First-principles data

Q: What does RPBE-D3//r2SCAN+rVV10 give for Ta(NtBu)(NEt2)3 adsorbed on Ge(100)-(2×1), with one OH and one H on each dimer, and every OH on the same side of the row (coverage 0.39 per nm², reacted: TaC16H40N4 (with H from the surface, on O)) (remark: not checked against measurements; other products may be lower)?
A: The reaction energy for chemisorption from the gas, with reaction at the surface (negative = exothermic) is -1.66 eV.

Q: What does rev-vdW-DF2//r2SCAN+rVV10 give for Zr(NMe2)4 adsorbed on α-cristobalite SiO2(101) with 4.9 F per nm² (coverage 0.61 per nm², reacted: split into ZrC6H18N3F (with F from the surface, on O and Si) and C2H6N (on Si), 1 Zr-N bond opened) (remark: not checked against measurements; other products may be lower)?
A: The reaction energy for chemisorption from the gas, with reaction at the surface (negative = exothermic) is -0.97 eV.